Computed values

[r2SCAN+U] MgMn2Fe2(PO4)4 (Pm, #6): ⟨V_Bader⟩(Mg) = 5.4 Å³, ⟨V_Bader⟩(Mn) = 9.8 Å³, ⟨V_Bader⟩(Fe) = 8.7 Å³, ⟨V_Bader⟩(P) = 2.8 Å³, ⟨V_Bader⟩(O) = 15.1 Å³